PbTi₈Si₃N₄ (R3̄m, rhombohedral) was studied in HISS (remark: doubtful: the cell and its end members may not have kept one structure), where its energy of mixing from Ti2PbN and Ti2SiN in the R-3m structure equals 39.65 meV/atom.